Within DFT-r2SCAN, tetragonal YScIr2 in P4/mmm, No. 123 is found to have a (ρλ)_max (worst transport axis) of 21.9 ×10⁻¹⁶ Ω m².
Within DFT-r2SCAN, tetragonal NiZn is found to have a (ρλ)_max (worst transport axis) of 13.6 ×10⁻¹⁶ Ω m².
tetragonal HfNi9Ge2 in P4/mmm, No. 123 was studied in DFT-r2SCAN, where its (ρλ)_max (worst transport axis) equals 27.9 ×10⁻¹⁶ Ω m².
orthorhombic platinum ditelluride in Cmcm, No. 63 was studied in r2SCAN+rVV10, where its (ρλ)_max (worst transport axis) equals 72.8 ×10⁻¹⁶ Ω m².